Computed values

Crystal	Symmetry	Case	Functional	Remark	Result
Y2O2Se	P-3m1	-3% uniaxial strain along [11-20], other dimensions held	HSE06	-	computed Eg 3.09 eV
Li2Sn2BrCl5	P1	-	PBEsol	doubtful	electron effective mass 1.11 m_0
Cu2HgSiSeTe3	Cm	-1.2% uniaxial deformation along [100]	PET-OMAD-S (machine-learned potential)	-	E_strained − E_unstrained 0.571 meV/atom; uniaxial normal stress (compression negative) -0.581 GPa
MgZrN2	R-3m	(0001) in-plane biaxial strain of -2%	r2SCAN	-	a 3.148 angstrom; lattice parameter c 15.48 angstrom; mass per unit volume 5.381 g/cm3; average distance from each atom to its closest neighbor 2.216 angstrom; shortest center-to-vertex distance in the Zr coordination polyhedron 2.203 angstrom; largest Zr–ligand distance in the first coordination shell 2.203 angstrom